Task: estimate the r²SCAN+rVV10 result for the 121Sb Mössbauer parameters of tetragonal calcium indium antimonide Ca₅In₄Sb₅ in P4nc, No. 104.
Answer: mean isomer shift against InSb 0.37 mm/s

Q: What does r²SCAN+rVV10 give for the 121Sb Mössbauer parameters of monoclinic calcium silver bismuth antimonide Ca₂Ag₂BiSb in Pm, No. 6?
A: The mean isomer shift against InSb is 1.12 mm/s.

Task: estimate the r²SCAN+rVV10 result for the 121Sb Mössbauer parameters of monoclinic Sb₂AsP in Cm, No. 8.
Answer: mean isomer shift against InSb -2.87 mm/s

Task: estimate the r²SCAN+rVV10 result for the 121Sb Mössbauer parameters of monoclinic La₆Ge₂Sb₃Te in C2/m, No. 12.
Answer: mean isomer shift against InSb 0.89 mm/s

Q: What does r²SCAN+rVV10 give for the 121Sb Mössbauer spectrum of Sb4Se3 in R-3m?
A: The mean isomer shift against InSb is -4.97 mm/s.

Task: estimate the r²SCAN result for the 121Sb Mössbauer parameters of tetragonal calcium rhodium antimonide CaRh₂Sb₂ in P4/nmm, No. 129.
Answer: mean isomer shift against InSb 1.69 mm/s

Task: estimate the r²SCAN result for the 121Sb Mössbauer spectrum of Sr2Ni3CuSb4 in P-4m2.
Answer: mean isomer shift against InSb 0.86 mm/s

Q: What does r²SCAN+rVV10 give for the 121Sb Mössbauer spectrum of SbSeCl9 in P21/m?
A: The mean isomer shift against InSb is 4.61 mm/s.

Q: What does r²SCAN+rVV10 give for the 121Sb Mössbauer parameters of monoclinic rubidium gold thallium antimonide Rb₃Au₂TlSb₂ in Pm, No. 6?
A: The mean isomer shift against InSb is 0.38 mm/s.

Q: What does r²SCAN give for the 121Sb Mössbauer spectrum of YNbCo2Sb2 in Pmn21?
A: The mean isomer shift against InSb is 2.60 mm/s.

Task: estimate the r²SCAN+rVV10 result for the 121Sb Mössbauer parameters of monoclinic barium bismuth antimonide Ba₃Bi₂Sb₄ in C2/m, No. 12.
Answer: mean isomer shift against InSb -1.95 mm/s

Q: What does r²SCAN give for the 121Sb Mössbauer parameters of monoclinic strontium platinum antimonide SrPt₄Sb₆ in C2/c, No. 15?
A: The mean isomer shift against InSb is 0.22 mm/s.